First-principles data

We ran DFT-HSE06 on Mg on Si's site in 4H-SiC (P63mc) (4H polytype, charge 0, spin 1, on the quasi-cubic site of Si, about Cs symmetry) and found that its net spin on all the C atoms is 1.85 electrons, its net spin on all the Mg atoms is 0.10 electrons and its net spin on all the Si atoms is 0.05 electrons.